Computed values

Task: estimate the GGA-PBEsol result for V2TaNbO8 in Immm.
Answer: energy of formation -2.58 eV per atom

Q: What does HSE give for the (100) surface of BaPd2InAl in P4/nmm (9.1 Å film)?
A: The density of states within about 0.2 eV of the Fermi level is 0.506 states/eV per atom.